rev-vdW-DF2 gives a single Ti atom adsorbed on the bare Ta-terminated θ-TaN(0001) surface a distance to the nearest Ta atom (at its lowest site) of 2.71 Å, a height above the clean surface's outermost atom (at its lowest site) of 2.07 Å, a Bader charge (at its lowest site) of 0.48 e and a magnitude of its Hirshfeld spin moment (at its lowest site) of 1.56 μB.
transition-state theory on HSE06-D3(BJ)//r2SCAN+rVV10 predicts that the reaction NH2* + benzotriazole → C6H4N3* + NH3 on amorphous Si3N4 with 4.3 NH2 and 4.3 NH per nm² (1.16 nm² cell, gas at 10 Pa) (remark: r2SCAN+rVV10 missed its lab check on sticking probabilities; its edge-sharing tetrahedra may be unusually reactive; one patch of a glass that a learned potential made; the saddle may be that of another motion; the slab has a lower form) has a log10 of the net rate per site in s⁻¹, ignoring competing reactions (150 °C) of -2.5, a log10 of the net rate per site in s⁻¹, ignoring competing reactions (250 °C) of -1.9, a log10 of the net rate per site in s⁻¹, ignoring competing reactions (350 °C) of -1.6 and a log10 of the net rate per site in s⁻¹, ignoring competing reactions (450 °C) of -1.4.
DFT-PBEsol predicts that the Al vacancy on Al-terminated D513 Ni2Al3(10-10) (ideal cut, lowest-energy termination) (remark: not checked against measurements) has an effective formation energy (against the bulk, stoichiometric crystal at 300 °C) of 0.87 eV.
B3LYP-D4/C-PCM gives the second transition state in the aqueous cleavage of the Ge-Ge bond of GeF3-GeH3 (a cluster model of germanium) by water (3 further explicit waters, in pure water, associative path; at this point: Ge-O forms) a Ge-Ge distance (bond to the leaving group) of 2.442 Å, a magnitude of the imaginary frequency of 42 cm-1, a Ge-O distance (forming bond) of 2.561 Å and an angle between the forming bond and the bond to the leaving group of 81 degrees.
ωB97M-V//ωB97X-D3(BJ) gives gaseous Rh(C2H4)(CO) (name: carbonyl(ethylene)rhodium) a Rh 4d share of the extra electron's orbital in the relaxed anion of 75 %, a Rh 5s share of the extra electron's orbital in the relaxed anion of 18 %, a C 2p share of the extra electron's orbital in the relaxed anion of 5 % and a root-mean-square radius of the extra electron's orbital in the relaxed anion of 1.4 Å.
LAK on r2SCAN geometries gives a Ga atom (bonded to 4 O at 1.82 to 2.02 Å) in a-InGaZnO4 (low density, 4.75 g/cc) (pristine, quenched model 2) (remark: such values missed their lab check; a learned potential made the glass) a quadrupole coupling C_Q of ⁷¹Ga of 28.0 MHz.
RPBE//rev-vdW-DF2 predicts that the reaction SiHN(C(CH3)(NCH3))(CH3)* → SiN(C(CH3)(NCH3))(CH3)* + H* on Ru(10-11) (remark: not checked against measurements) has a reaction energy (each species adsorbed separately) of -0.48 eV.
rev-vdW-DF2//r2SCAN+rVV10 predicts that the reaction [C4H9S]* + Ru(dmbd)(CO)3 → [C4H9S]Ru(dmbd)(CO)2* + CO (Ru(dmbd)(CO)3 = tricarbonyl(2,3-dimethylbutadiene)ruthenium) at a full inhibitor layer of butanethiol (bound by BuSH → C4H9S* + ½ H2; 5.6 per nm²) on bare TiN(100) (1.78 nm² cell) (remark: not checked against measurements; from a constrained structure, not a true saddle; the reference layer relaxed to a lower form) has a transition-state energy (relative to the separated reactants) of 5.13 eV.
DFT (r2SCAN) gives Cl on O's site in WO3 in P21/c (on the 4e site with 2 W neighbours at a mean 1.97 Å) a distance from the Cl atom to its nearest neighbour, W (charge +1) of 2.37 Å and a displacement of the Cl atom from the lattice site (charge +1) of 0.59 Å.
BEEF-vdW on rescaled rev-vdW-DF2 geometries gives the Ta_Ti defect 1.8 Å beneath the Si-terminated (111) surface of C54-TiSi2 (lattice parameters a < b < c) (remark: the same calculation in rev-vdW-DF2 missed its lab check on pure metals; the clean surface is partly reconstructed) a substitution energy (Ta taken from solid Ta, Ti returned to solid Ti) of 0.40 eV and a segregation energy (from the like site 4.7 Å deep, negative if this site is favored) of 0.14 eV.
LAK predicts that InAg2Mg in Fm-3m, cubic (remark: not checked against measurements; the lattice has imaginary phonons at 295 K in one or more functionals) has a ballistic conductance per area (across the (001) plane) of 0.605 ×10¹⁵ S/m², a ballistic conductance per area (across the (110) plane) of 0.602 ×10¹⁵ S/m², a ballistic conductance per area (across the (111) plane) of 0.629 ×10¹⁵ S/m² and a ballistic conductance per area (mean over all planes) of 0.612 ×10¹⁵ S/m².
PBEsol on HSE06 geometries gives a H–Mg defect pair (H_i–Mg_Al) in α-Al2O3 (charge +1, spin 1/2, about C1 symmetry, nucleus: Al with 6 O at 1.83 to 1.99 Å, 1.88 Å from the atom with the most spin) (remark: this charge is never the stable one) a quadrupole coupling eQVzz/h of ²⁷Al of -2.36 MHz and a net spin on the atom (in its Voronoi cell) of -0.005 electrons.
transition-state theory on ωB97M-V//r2SCAN+rVV10 gives the reaction OH* + BuSH → SBu* + H2O (BuSH = butanethiol) on OH-terminated α-cristobalite SiO2(101) (single silanols, 4.9 OH/nm²) (1.63 nm² slab cell, gas phase at 10 Pa) (remark: r2SCAN+rVV10 missed its lab check on sticking probabilities) a Arrhenius activation energy of the reaction from the adsorbed state (250 °C) of 1.60 eV, a log10 of the rate constant of the reaction from the adsorbed state in s⁻¹ (250 °C) of -3.7, a log10 of the reverse rate constant in s⁻¹ (250 °C) of 7.8 and a log10 of the reaction probability per collision (250 °C) of -15.8.
RPBE//r2SCAN+rVV10 predicts that the reaction H* + H* → H2(g) (recombinative desorption) at the two atoms of one dimer (Ge-H and Ge-H) on Ge(001)-(2×1):H at an in-plane strain of +1.5% (2.64 nm² supercell) (remark: not checked against measurements) has a reaction energy (to the separated products) of 0.87 eV, a reaction energy (to the adsorbed products, before desorption) of 0.88 eV and a desorption energy of the gaseous product of -0.02 eV.
ωB97M-V/SMD//B3LYP-D4 predicts that the second intermediate in the aqueous cleavage of the Si-Sn bond of SiH3-SnH3 (a cluster model of SiGeSn) by F⁻ (3 further explicit waters, etchant at 1 mol/L, associative path; at this point: with the bond broken and a new group on the center) has a Si-Sn Wiberg bond order (bond to the leaving group) of 0.11, an intrinsic atomic orbital charge on the central Si of 0.94 e, an intrinsic atomic orbital charge on the leaving Sn of 0.04 e and a Si-F Wiberg bond order (new bond) of 0.46.
DD-r2SCAN predicts that Ga on Hf's site in HfZrO4 in Pc (net spin 2 μB at charge +1 and 1 μB at charge 0, in a metastable form at charge +1) (remark: the same atoms are lower as another defect; such values missed their lab check) has a vertical emission energy if radiative (electron capture at charge +1) of 4.13 eV.
DFT (r2SCAN) predicts that a Cr–C defect pair (Cr_i–C_Si) in Si (charge 0, Cs symmetry, local vibrational mode: the highest of 2 found about its light atoms) (remark: further local modes may be missing) has a harmonic wavenumber of 724 cm-1, a harmonic wavenumber (64-site cell, one k-point) of 714 cm-1, a harmonic wavenumber (¹³C in place of ¹²C at the defect's C) of 700 cm-1 and a harmonic wavenumber (³⁰Si in place of ²⁸Si at a Si 1.92 Å from the defect's C) of 722 cm-1.
hybrid DFT (HSE06) gives an As dangling bond (backed by two Ga and one As) near the interface of Al2O3 on As-terminated GaAs(001) (1.2 Å deep in GaAs, measured from interface 2, its As-terminated (001) bottom face adjoining Al2O3) (remark: one site in one model; shallow levels aren't counted) a stable charge across the gap of GaAs of -1 e.
DFT (r2SCAN) gives nitrogen vacancy near the Si4O5N2/Si(001) interface (z = 3.4 Å into a-Si4O5N2 (z = 0 at interface 1), bonding neighbors: 3 Si) (remark: one site in one model; the defect moves or rebonds away from this site; includes a wider rearrangement of the stack; the same calculation in HSE06 missed its lab check) an effective correlation energy U (charge 0) of 0.10 eV.
harmonic transition-state theory on optB88-vdW//rev-vdW-DF2 gives the elementary step COH(ads) → OH(ads) + C(ads) on tetragonal MoSi2(112) with Si termination (remark: the same calculation in rev-vdW-DF2 missed its lab check on barriers) a log10 of the forward rate constant in s⁻¹ (200 °C) of 2.2, a log10 of the forward rate constant in s⁻¹ (300 °C) of 4.0 and a log10 of the forward rate constant in s⁻¹ (400 °C) of 5.3.
transition-state theory on r2SCAN+rVV10 predicts that the reaction O-H* + TiCl4 → O-TiCl3* + HCl at a full inhibitor layer of bis(dimethylamino)dimethylsilane (bound by SiMe2(NMe2)2 + H* → SiC4H12N* + C2H7N; 2.0 per nm²), less one molecule per cell, on non-crystalline TiO2 with 4.1 surface OH groups per square nanometer (1.46 nm² slab cell, gas phase at 10 Pa) (remark: not checked against measurements; one patch of a glass that a learned potential made; with estimated vibrations) has a log10 of the net rate per site in s⁻¹, ignoring competing reactions (150 °C) of 4.2, a log10 of the net rate per site in s⁻¹, ignoring competing reactions (250 °C) of 3.9 and a log10 of the net rate per site in s⁻¹, ignoring competing reactions (350 °C) of 3.4.
one-shot HSE06 on r2SCAN+rVV10 orbitals and geometries gives the 6-cation-layer free-standing (10-10) slab of hexagonal wurtzite ZnO (P63mc) (2×1 lateral supercell (A = 34 Å²), top and bottom surfaces each carrying 1 NH3) (remark: not checked against measurements; sensitive to the arrangement of H; the k-mesh can miss a band edge) an electron affinity (from the bulk band edge, face with the higher vacuum level) of 2.57 eV and an electron affinity (from the bulk band edge, face with the lower vacuum level) of 2.54 eV.
hybrid DFT (HSE06) gives V3B4 in Immm, orthorhombic (remark: not checked against measurements) a Fermi surface area summed over both spins of 31.0 Å⁻², a mean Fermi velocity of 5.79 ×10⁵ m/s and a density of states at the Fermi level of 0.295 states/(eV atom).
rev-vdW-DF2 gives the reaction SiH2Cl* → SiHCl* + H* on Si-terminated ZrSi2(021) (axes c < a < b) (remark: this method missed its lab check) an activation barrier from the adsorbed reactant of 0.45 eV.
CCSD(T)//ωB97X-D3(BJ) predicts that the gas-phase DEA channel SbO(OH)2 + e⁻ → SbO(OH) + OH⁻ (remark: not checked against measurements) has a thermochemical threshold energy at 0 K of -0.01 eV.
r2SCAN+rVV10//rev-vdW-DF2 predicts that Mo(CH3C(CH2)(CH3)N)((CH3)3CN)(N(CH3)2)2 adsorbed on Mo(111) (remark: the same calculation in rev-vdW-DF2 missed its lab check) has a formation energy (against Mo(s), CH4(g), NH3(g) and H2(g)) of 6.76 eV.
transition-state theory on rev-vdW-DF2//r2SCAN+rVV10 gives the reaction NH3(g) + H* → NH2* + H2(g) (exchange with a surface group; the two bonds swap partners) at a surface C atom on hydrogen-terminated 4H-SiC(000-1) surface (0.98 nm² supercell) (remark: not checked against measurements) a log10 of the rate of crossing the barrier in s⁻¹ (from the gas at 1 Torr, per free site, 1100 °C) of -8.5, a log10 of the rate of crossing the barrier in s⁻¹ (from the gas at 1 Torr, per free site, 1350 °C) of -5.9 and a log10 of the rate of crossing the barrier in s⁻¹ (from the gas at 1 Torr, per free site, 1600 °C) of -4.0.
LAK on r2SCAN geometries gives an O atom (bonded to 1 In, 1 Ga and 1 Zn at 1.82 to 2.13 Å) in amorphous In-Ga-Zn oxide (In:Ga:Zn = 3:1:2) (defect-free, quenched sample 7) (remark: such values missed their lab check; a learned potential made the glass) a quadrupole coupling C_Q of ¹⁷O of 5.12 MHz.
DFT-PBEsol predicts that a (111) superlattice of perovskite SrTiO3 and SrSnO3 (3 and 1 cation planes in turn, stress-free, space group C2/m, pseudocubic axes a ≤ b ≤ c) (remark: the same calculation in PBEsol on the r2SCAN+rVV10 structure missed its lab check; its symmetry isn't settled) has an optical permittivity along a of 5.60, an optical permittivity along b of 5.60 and an optical permittivity along c of 5.60.
rev-vdW-DF2 gives CH2N* → HCN* + H* on the Si-terminated TaSi2(10-12) surface (remark: the surface itself rearranges) a C-H distance in the transition state (breaking bond) of 1.66 Å, a magnitude of the transition state's imaginary frequency (rigid slab) of 984 cm-1, a net Bader charge on the adsorbate in the transition state of -1.69 e and a zero-point correction to the forward barrier of -0.19 eV.
transition-state theory on r2SCAN+rVV10 gives the reaction O-H* + MoOCl4 → O-MoOCl3* + HCl on disordered RuO2 layer on Ru(0001), with 3.8 OH per nm² (a model of ruthenium's native oxide) (1.57 nm² cell, gas at 10 Pa) (remark: this method missed its lab check on sticking probabilities; includes a rearrangement of the surface; its electronic state is in doubt; one patch of a glass that a learned potential made; other bonds change too; with estimated vibrations) a log10 of the net rate per site in s⁻¹, ignoring competing reactions (150 °C) of 2.9, a log10 of the net rate per site in s⁻¹, ignoring competing reactions (250 °C) of 4.1, a log10 of the net rate per site in s⁻¹, ignoring competing reactions (350 °C) of 4.1 and a log10 of the net rate per site in s⁻¹, ignoring competing reactions (450 °C) of 4.1.
PBE0-D3(BJ) gives the gas-phase reaction Rh(MeCp)(CO)2 + NH3 → Rh(NH2)(CO)2 + MeCpH a magnitude of the transition state's imaginary frequency of 413 cm-1, a N-H distance in the transition state (breaking bond) of 1.596 Å, a Rh-C distance in the transition state (breaking bond) of 3.220 Å, a C-H distance in the transition state (forming bond) of 1.199 Å and a Rh-N distance in the transition state (forming bond) of 2.055 Å.